Compound, Symmetry, Case, Functional, Result, lab value
IrRu, "R-3m, No. 166", "(11-20) face, 4.0 Å thick film", DFT (PBEsol), work function Φ 4.75 eV, -
SnSi4C5, "P3m1, No. 156", "neutral H interstitial defect, 40-atom cell, chemical potentials of the pure elements", PET-MAD-S 1.6 (machine-learned potential), formation enthalpy 1.25 eV, -
diamond cubic elemental silicon, -, "(111) face, slab thickness 6.3 Å, H-passivated", hybrid DFT (HSE06), calculated minimum direct band gap 2.755 eV, bulk Si (Fd-3m): smallest direct gap = 3.48 eV
Sn2ZrHfS8, "C2/m, No. 12", -, PW91, electron effective mass m* 0.20 m₀, -
beta-trigermanium tetranitride, -, -, DFT (LDA), calculated minimum direct band gap 2.372 eV, -
VTaC, "P3m1, No. 156", "neutral vanadium-on-Ta antisite defect, 27-atom supercell", DFT (r2SCAN), average outward displacement of the defect's nearest neighbors -0.028 angstrom; greatest distance moved by any host atom 0.029 angstrom, -
Al2In3P4Sb, "Cm, No. 8", -, DFT (PBEsol), lowest optical-branch frequency at the BZ center (negative for an imaginary mode) 36.80 1/cm, -
Ag3Ca3P2As, "P31m, No. 157", "neutral Ca vacancy, 27-atom cell, chemical potentials of the pure elements", DFT (PBEsol), formation enthalpy 3.74 eV, -